Simulation summary

## Ga3 Ni12 Os1 (P4/mmm)
PBEsol+DMFT results
largest lasting magnetic moment of any d shell in the paramagnetic regime: 0.166 μ_B
largest unscreened (instantaneous) d-shell local moment: 1.048 μ_B
quasiparticle mass enhancement: 1.554

## Co1 Cu1 Ni1 W1 (F-43m)
PBEsol+DMFT results
largest lasting magnetic moment of any d shell in the paramagnetic regime: 0.494 μ_B
largest unscreened (instantaneous) d-shell local moment: 1.501 μ_B
quasiparticle mass enhancement: 1.494

## ordered NbCo2Al0.5Ga0.5 (P4/mmm), 33% unlike-species pairs, P4/mmm ordering
PBEsol+DMFT results
largest lasting magnetic moment of any d shell in the paramagnetic regime: 0.156 μ_B
largest unscreened (instantaneous) d-shell local moment: 1.726 μ_B
quasiparticle mass enhancement: 1.350

## L12 CrPt3 (Pm-3m), -3% biaxial strain in the (110) plane
PBEsol+DMFT results
largest lasting magnetic moment of any d shell in the paramagnetic regime: 3.187 μ_B
largest unscreened (instantaneous) d-shell local moment: 3.512 μ_B

## Cu1 O2 Pt1 (R-3m)
PBEsol+DMFT results
largest lasting magnetic moment of any d shell in the paramagnetic regime: 0.516 μ_B
largest unscreened (instantaneous) d-shell local moment: 0.954 μ_B
quasiparticle mass enhancement: 1.912

## Co3 La2 Mn1 P4 (P-4m2)
PBEsol+DMFT results
largest lasting magnetic moment of any d shell in the paramagnetic regime: 0.939 μ_B
largest unscreened (instantaneous) d-shell local moment: 2.182 μ_B
quasiparticle mass enhancement: 1.498

## Cr5 Ir1 (P4/mmm)
PBEsol+DMFT results
largest lasting magnetic moment of any d shell in the paramagnetic regime: 0.427 μ_B
largest unscreened (instantaneous) d-shell local moment: 2.025 μ_B
quasiparticle mass enhancement: 1.317

## Cu2 S4 V1 Zn1 (I-4), in the unit cell of Cu2ZnSnS4
PBEsol+DMFT results
largest lasting magnetic moment of any d shell in the paramagnetic regime: 1.387 μ_B
largest unscreened (instantaneous) d-shell local moment: 2.127 μ_B
quasiparticle mass enhancement: 2.558